DFT results

Calculations on N,N-dimethylaniline adsorbed on clean Ru(0001) surface (supercell area of 1.01 nm²) with r2SCAN+rVV10 yield a d(C_ads–Ru_surf), shortest of 2.15 angstrom, a d(N_ads–Ru_surf), shortest of 2.27 angstrom, a maximum C–C bond elongation in the adsorbed molecule relative to the free molecule of 4 % and a sum of the Bader net atomic charges over the adsorbed molecule of -0.35 e.